Computed values

1. MgCd3STe3 (space group P3m1): r2SCAN+D4+SOC mean electron effective mass 0.13 electron masses
2. TaVSi2As2 (space group P4mm): PBEsol lattice constant a 3.424 Å, lattice constant c 7.631 Å
3. TaTi5Fe2 (space group P-4m2): r²SCAN volume 15 Å³ per atom
4. intermetallic TiZn (101) (space group P4/mmm, tetragonal), 18.0 Å thick film: LDA work function 4.6 eV